At the transition-state theory on r²SCAN+rVV10 level, the reaction Hf(OtBu)4 → Hf(OtBu)3* + OtBu* (Hf(OtBu)4 = tetrakis(tert-butoxo)hafnium) at a full inhibitor layer of (dimethylamino)trimethylsilane (bound by SiMe3(NMe2) → SiC5H14N* + ½ H2; 1.9 per nm²), less one molecule per cell, on clean Ru(0001) (1.57 nm² cell, gas at 10 Pa) (remark: not checked against measurements; an unconfirmed saddle; the product can fall back, so it assumes a further step that takes 1 s; with estimated vibrations) shows a log10 of the net rate per site in s⁻¹, ignoring competing reactions (150 °C) of -11.7, a log10 of the net rate per site in s⁻¹, ignoring competing reactions (250 °C) of -12.9 and a log10 of the net rate per site in s⁻¹, ignoring competing reactions (350 °C) of -13.6.
According to DD-r²SCAN, Re_Hf in monoclinic hafnium oxide (net spin 1 μB at charge +2 and 2 μB at charge +1) has a mass-weighted displacement ΔQ between the charge states (+2/+1) of 2.10 amu^½ Å and a largest displacement of an atom between the charge states (+2/+1) of 0.10 Å.
At the HSE06 ΔSCF on r²SCAN+rVV10 geometries level, a Zn atom (bonded to 2 C, and to O and Al of the surface) of intact adsorbed ZnEt2 on bare (0001) surface of α-Al2O3 (coverage 0.73 per nm²) (remark: not checked against measurements; at best metastable, as a reacted form is lower) shows a core-level Zn 2p3/2 binding-energy shift (relative to Zn bonded to 2 C in gaseous ZnEt2) of -0.62 eV.
At the r²SCAN level, an In atom (bonded to 5 O; 2.90 Å from the defect) at interstitial H (charge -1; as a hydroxyl; nearest metals Zn at 2.4 Å, In at 2.6 Å, In at 2.7 Å, In at 2.7 Å and In at 2.8 Å) in amorphous In-Ga-Zn oxide (In:Ga:Zn = 5:1:3) (remark: such values missed their lab check, which had only other elements; a learned potential made the glass; it may ionize in a larger cell; metals trap two of the electrons, and in HSE06 such forms are almost never as stable as charge +1) shows a quadrupole coupling C_Q of ¹¹⁵In of -199 MHz and a field-gradient asymmetry η of 0.37.
According to LC-ωPBE-D3(BJ)/SMD//B3LYP-D4, the aqueous cleavage of the Si-N bond of Si(NH2)3-NHSiH3 (a cluster model of silicon nitride) by acetic acid (3 further explicit waters, etchant at 1 mol/L, an alternative to the lowest path found, associative path) (remark: this method missed its lab check; ωB97M-V's Si-N barriers are far below those from measured etch rates) has a Gibbs energy barrier at 25 °C (largest rise from the reactants or any minimum reached first) of 101.7 kJ/mol.
At the ωB97M-V//ωB97X-D3(BJ) level, the process HfF2(OH)2(g) + e⁻ → HfF(OH)2(g) + F⁺(g) + 2e⁻ (remark: not checked against measurements) shows a thermochemical threshold energy at 0 K of 24.38 eV.
At the HSE06-D3(BJ)//r²SCAN+rVV10 level, the reaction BuCHCH2 → C6H12(CH3)* (in which the surface's Si-C bond parts, with what it took from the surface in brackets; BuCHCH2 = 1-hexene) on methyl-terminated amorphous SiO2 with residual OH (2.8 Si-CH3 and 1.4 OH per nm²), a model of SiOCH (1.45 nm² cell) (remark: r2SCAN+rVV10 missed its lab check on barriers; one patch of a glass that a learned potential made; the slab may have a lower form) shows an activation barrier (from the adsorbed state) of 3.78 eV and a transition-state energy (relative to the separated reactants) of 3.01 eV.
At the ωB97M-V/SMD//B3LYP-D4 level, the cleavage of the Ga–Sb bond by HCl in water for the GaCl2(H2O)-SbH2 cluster model of GaSb (3 further explicit waters, etchant at 1 mol/L, its parts already together, a path on which the metal first binds the new group) (remark: this method missed its lab check; includes the metal's uptake of water; the metal may hold too few waters) shows a Gibbs energy of the product complex relative to the separated reactants (25 °C) of -18.5 kJ/mol.
At the ωB97M-V//ωB97X-D3(BJ) level, gaseous Ir(OAc) (name: (acetato)iridium) (remark: a ground state's spin is unsure; not a one-electron transition, so may not be a spectrum's first strong band) shows a Ir 5d share of the orbital emptied by vertical ionization of 58 %, a O 2p share of the orbital emptied by vertical ionization of 25 %, a Ir 6s share of the orbital emptied by vertical ionization of 12 %, a share of the orbital emptied by vertical ionization that lies outside the free atoms' occupied shells of 4 % and a root-mean-square radius of the orbital emptied by vertical ionization of 1.6 Å.
According to PBE0-D3(BJ)//ωB97X-D3(BJ), the gas-phase ion-pair formation e⁻ + In(SiCl3)Cl2 → InCl2⁻ + SiCl3⁺ + e⁻ (remark: not checked against measurements) has a thermochemical threshold energy at 0 K of 7.17 eV.
According to optB88-vdW//rev-vdW-DF2, the reaction AlH2* → AlH* + H* on W(110) (remark: this method puts whole depositions too far uphill) has a reaction energy (each species adsorbed separately) of -0.10 eV.
At the rev-vdW-DF2 level, CH3Br adspecies on the Si termination of TaSi2(10-12) shows a zero-point energy change on adsorption of 0.02 eV, a net Bader charge on the adsorbate of 0.00 e, a work function change on adsorption (one adsorbate per 1.53 nm²) of -0.52 eV and a highest harmonic wavenumber of the adsorbate of 3104 cm-1.
At the ωB97X-D3(BJ) level, gaseous MoO2I (name: iododioxomolybdenum) shows a Hirshfeld charge on the Mo atom of 0.79 e, a Hirshfeld charge on each O atom of -0.34 e, a Hirshfeld charge on the I atom of -0.12 e, a Hirshfeld spin population on the Mo atom of 0.92, a Hirshfeld spin population on each O atom of 0.04 and a Hirshfeld spin population on the I atom of 0.01.
According to scalar-relativistic r²SCAN, an isolated pair of neutral Ne and In atoms (lowest electronic state found, spin-unrestricted) has an expectation value of S² (1.1 Å apart) of 0.76, an expectation value of S² (1.2 Å apart) of 0.76, an expectation value of S² (1.3 Å apart) of 0.76, an expectation value of S² (1.4 Å apart) of 0.76, an expectation value of S² (1.5 Å apart) of 0.76 and an expectation value of S² (1.6 Å apart) of 0.76.
According to rev-vdW-DF2, SiHCl3 adsorbate on the clean (111) surface of copper (coverage 1.14 per nm², reacted: split into SiHCl2 (on Cu) and Cl (on Cu), 1 Si-Cl bond opened) (remark: the same calculation in r2SCAN+rVV10 missed its lab check; other products may be lower) has a reactive adsorption energy from the gas (negative if exothermic) of -0.91 eV.
At the transition-state theory with Eckart tunneling on ωB97M-V//ωB97X-D3(BJ) level, the gas-phase oxidative addition of HI to Co(CO)3 to form CoHI(CO)3 (remark: this method missed its lab check on rates; overstated, as the saddle lies below the reactants; may be far slower at low pressure) shows a log10 of the rate constant in cm³ molecule⁻¹ s⁻¹ (100 °C, high-pressure limit) of -10.1, a log10 of the rate constant in cm³ molecule⁻¹ s⁻¹ (200 °C, high-pressure limit) of -10.5, a log10 of the rate constant in cm³ molecule⁻¹ s⁻¹ (300 °C, high-pressure limit) of -10.9 and a log10 of the rate constant in cm³ molecule⁻¹ s⁻¹ (400 °C, high-pressure limit) of -11.1.
According to r²SCAN+rVV10, Gd-doped α-PbO2-type TiO2 (2 Gd_Ti + 1 V_O per 12 f.u.) (lowest arrangement found, stress-free, space group P1) (remark: not checked against measurements; the α-PbO2-type cell is partly reconstructed; the α-PbO2-type cell's phonons weren't tested) has a shortest lattice constant of 4.650 Å, a middle lattice constant of 5.045 Å, a longest lattice constant of 5.600 Å, a volume per formula unit of 32.79 Å³ and a largest displacement from an ideal site of 0.78 Å.
At the r²SCAN + a Boltzmann size-effect model level, hexagonal LiC6 (space group P6/mmm, #191) ((11-20) top surface, current in that plane and perpendicular to [0001], single crystal with fully diffuse surfaces) (remark: not checked against measurements; its bulk resistivity comes from a calculation that missed its lab check) shows a square-wire resistivity at 295 K (5 nm wide) of 15.6 μΩ cm, a square-wire resistivity at 295 K (10 nm wide) of 9.09 μΩ cm and a square-wire resistivity at 295 K (20 nm wide) of 5.74 μΩ cm.
At the PBEsol level, the band of the Si-N stretch of NH bonded to two Si (mixed with the rock of NH2 bonded to Si; bend of NH bonded to two Si; one mode per cell) on a-Si3N4 with NH2 and NH surface densities of 4.3 and 4.3 nm⁻² (1.2 nm² cell) (remark: not checked against measurements; one small patch, and a learned potential made the glass; less sure, as it couples to atoms that were held) shows an infrared intensity (per cell, field normal to the surface) of 0.1 km/mol.
At the harmonic transition-state theory on RPBE//rev-vdW-DF2 level, the Langmuir–Hinshelwood step H2O* + Br* → HBr* + OH* on the Si-terminated (10-11) plane of hexagonal-phase MoSi2 shows a log10 of the backward rate constant in s⁻¹ (300 °C, per site at unit coverages) of 9.5.
At the r²SCAN+rVV10//rev-vdW-DF2 level, solid Ta(NMe2)4Cl (molecular crystal, space group P21/c, 4 formula units per primitive cell) (remark: the same calculation in rev-vdW-DF2 missed its lab check on differences between like compounds) shows a static sublimation energy (no vibrations) of 107.1 kJ/mol and a sublimation enthalpy at 298 K (estimated as the static energy minus 2RT) of 102.2 kJ/mol.
At the HSE06-D3(BJ)//r²SCAN+rVV10 level, the reaction O-H* + Hf(NEtMe)4 → O-Hf(NEtMe)3* + HNEtMe (first ligand exchange) on hydroxylated β-Ga2O3(010), with 5.8 terminal OH and 5.8 bridging OH per nm² (1.37 nm² cell) (remark: r2SCAN+rVV10 missed its lab check on barriers; a barrierless path may exist; a lower path may exist) shows an activation barrier (from the adsorbed state) of 0.12 eV, a transition-state energy (relative to the separated reactants) of -1.53 eV, a reverse barrier (from the adsorbed products) of 0.80 eV and an overall barrier (largest rise from any state to a later one, desorption included) of 0.71 eV.
At the r²SCAN level, Ru substituting for Al at the Σ5 (210)[001] symmetric tilt grain boundary in L12 Al3Sc (substituting for Al 1.3 Å from the boundary plane, one solute atom per 1.12 nm²) (remark: not checked against measurements) shows a segregation energy from a substitutional site in bulk Al3Sc (negative if bound) of -0.21 eV.
At the LAK on r²SCAN geometries level, an In atom (bonded to 6 O at 2.10 to 2.40 Å) in reduced-density amorphous InGaZnO4 (ρ = 5.53 g cm⁻³) (defect-free, quenched sample 3) (remark: such values missed their lab check, which had only other elements; a learned potential made the glass) shows a quadrupole coupling C_Q of ¹¹⁵In of 179 MHz.
According to r²SCAN+rVV10, one adsorbed Ta atom on an Mo(110) substrate (remark: this method missed its lab check on barriers) has a hopping diffusion barrier in the easiest direction of 0.539 eV.
According to PBEsol, orthorhombic ZrAu4 (space group Pnma, #62) (r2SCAN structure, axes b < a < c) has a mean Fermi velocity of 5.26 ×10⁵ m/s.
At the r²SCAN-D4/SMD//B3LYP-D4 level, hydrolytic cleavage of the silicon–carbon bond of the low-k organosilicate model compound Si(OH)3-CH3 by H3O⁺ in aqueous acid (3 further explicit waters, etchant at 1 mol/L, dissociative path) (remark: this method missed its lab check; probably too high, as the hydronium must stay beside the bond) shows a Gibbs energy barrier at 25 °C (largest rise from the reactants or any minimum reached first) of 159.2 kJ/mol and a log10 of the Eyring rate per bond in s⁻¹ (25 °C, 1 mol/L of etchant) of -15.1.
According to HSE06, an O vacancy holding one H in amorphous In-Ga-Zn oxide (In:Ga:Zn = 2:1:1) (mean over 3 sites with 1 In + 1 Ga + 1 Zn around the site) (remark: a learned potential made the glass; not checked against measurements) has a reaction energy per H of filling the vacancy from H2 gas (negative if favourable) (charge 0 when empty and +1 when filled, Fermi level at the conduction band minimum) of -0.53 eV and a reaction energy per H of filling the vacancy from H2 gas (negative if favourable) (charge +2 when empty and +1 when filled, Fermi level at the conduction band minimum) of -0.68 eV.
According to HISS, molecular H2 at an interstitial site in a-In2O3 (Fermi level at the conduction band minimum, against H2 gas) (remark: a learned potential made the glass; not checked against measurements) has a standard deviation over sites beside voids of the formation energy (charge 0, where H2 stays whole) of 0.07 eV.
According to r²SCAN+rVV10 on r²SCAN geometries, an K atom inserted into amorphous SrTiO3 (charge +1, mean over cells) (remark: not checked against measurements; a learned potential made the glass; a lower path may be missing) has a barrier to migrate 10 Å from its lowest site of 2.24 eV.
At the CCSD(T)//ωB97X-D3(BJ) level, the gas-phase dissociative electron attachment e⁻ + nPrCOOH → CH2C(O)OH + C2H5⁻ (parent molecule: butyric acid) (remark: not checked against measurements) shows a thermochemical threshold energy at 0 K of 3.87 eV.
According to HSE06 on r²SCAN+rVV10 geometries, wurtzite AlN co-doped with Zn (8.33% of cation sites) and Si (8.33% of cation sites) ((0001) film at 0% biaxial strain, one quasi-random Al40Zn4Si4N48 cell, uniform polarization reversal through the layered hexagonal structure) (remark: not checked against measurements) has a switching barrier of 454.4 meV per formula unit.